Within HSE06 hybrid DFT, the (11-20) surface of La2RhAs2 (space group P63/mmc) (4.2 Å film) is found to have a work function of 3.7 eV.

A (11-20) slab of Au2SnBi (space group #187) (8.9-Å-thick slab) was studied in r2SCAN+SOC, where its work function equals 4.4 eV.

Within DFT-LDA, the (100) surface of YPt2Si (space group Pnma) (10.9 Å film) is found to have a work function of 5.1 eV.

A (010) slab of Ni2AuAgSn4 (space group #12) (10.2-Å-thick slab) was studied in r2SCAN+rVV10, where its work function equals 4.6 eV.

A (100) slab of ThIrSi3 (space group #107) (6.4-Å-thick slab) was studied in DFT (PBEsol), where its work function equals 4.1 eV.

Within HSE06 hybrid DFT, a (010) slab of TaV5C6 (space group #12) (13.3-Å-thick slab) is found to have a work function of 4.4 eV.

Within DFT-LDA, a (110) slab of Ru2AuAl3 (space group #123) (6.5-Å-thick slab) is found to have a work function of 5.1 eV.

A (10-10) slab of Ti5In (space group #189) (13.1-Å-thick slab) was studied in DFT (PBEsol), where its work function equals 3.2 eV.

Within HISS, a (110) slab of tetragonal germanium phosphide (12.5-Å-thick slab) (remark: doubtful) is found to have a work function of 4.6 eV.

Within DFT (PBEsol), a (101) slab of Hf2Ge (space group #140) (6.1-Å-thick slab) is found to have a work function of 3.5 eV.

Within HSE06 hybrid DFT, the (101) surface of RuNi2Ga3 (space group P4/mmm) (8.4 Å film) is found to have a work function of 4.5 eV.

A (001) slab of Al5S8 (space group #216) (14.7-Å-thick slab) was studied in r2SCAN+D3(BJ)-ATM, where its work function equals 6.3 eV.

The (110) surface of MnFe2PdNi2 (space group P4mm) (7.4 Å film) was studied in DFT (PBEsol), where its work function equals 4.6 eV.

A (101) slab of Ir3Ge (space group #140) (8.8-Å-thick slab) was studied in DFT (PBEsol), where its work function equals 5.1 eV.

Within HSE12, a (110) slab of Ta4Nb4Mo (space group #139) (13.8-Å-thick slab) is found to have a work function of 4.9 eV.

Within r2SCAN meta-GGA, the (010) surface of Ag5SnSe6 (space group C2/m) (17.3 Å film) is found to have a work function of 5.1 eV.

Within vdW-DF, the (100) surface of ScNi2P2 (space group I4/mmm) (3.7 Å film) is found to have a work function of 4.0 eV.

Within OFR2, a (100) slab of NiTi (space group #62) (10.2-Å-thick slab) is found to have a work function of 3.2 eV.

Within r2SCAN meta-GGA, the (010) surface of Co2PtNi4 (space group Imm2) (7.0 Å film) is found to have a work function of 4.7 eV.

A (001) slab of RhPtPd4 (space group #12) (4.2-Å-thick slab) was studied in HSE12, where its work function equals 5.2 eV.

Within HSE06 hybrid DFT, a (010) slab of Ti2Mo3Si4 (space group #14) (13.2-Å-thick slab) is found to have a work function of 4.0 eV.

A (11-20) slab of Hf3N (space group #182) (5.5-Å-thick slab) was studied in HSE06 hybrid DFT, where its work function equals 3.4 eV.

The (110) surface of ZrMnRh2 (space group Fm-3m) (8.9 Å film) was studied in r2SCAN meta-GGA, where its work function equals 4.2 eV.

A (11-20) slab of YZr3C2S2 (space group #156) (3.4-Å-thick slab) was studied in HSE06 hybrid DFT, where its work function equals 3.2 eV.

A (010) slab of TiV6Mo5 (space group #65) (12.9-Å-thick slab) was studied in vdW-DF3-opt2, where its work function equals 4.9 eV.

Within vdW-DF-cx, a (100) slab of LaZn3Al (space group #107) (4.3-Å-thick slab) is found to have a work function of 3.1 eV.

Within HSE06 hybrid DFT, a (010) slab of MnFe2Ni3 (space group #38) (5.2-Å-thick slab) is found to have a work function of 4.2 eV.

Within r2SCAN+rVV10, a (010) slab of TiW2AgAl5 (space group #42) (13.5-Å-thick slab) is found to have a work function of 4.5 eV.

Within HSE06 hybrid DFT, a Te-for-Se substitution (next to 1 Nb and 2 Zr) in a sheet of Zr2NbSe6 (1/18 substitution) is found to have a work function of 5.1 eV.

Within r2SCAN meta-GGA, the (001) surface of Zr3NbN3 (space group Cmcm) (6.9 Å film) is found to have a work function of 3.0 eV.

The (10-10) surface of In5Bi (space group R32) (9.9 Å film) was studied in DFT (PBEsol) (remark: doubtful: the cells may differ in a second way, such as a distortion that only some of them made, so their differences needn't come from the stated change), where its work function equals 3.9 eV.

Within HISS, a (001) slab of Ir2Rh (space group #71) (8.1-Å-thick slab) is found to have a work function of 4.6 eV.